Calculated properties

compound; symmetry; case; theory; remark; mean electron effective mass [electron masses]
Ba2LaSbO6; R-3; +2% biaxial strain in the (0001) plane, other dimensions held; DFT-LDA; doubtful; 0.66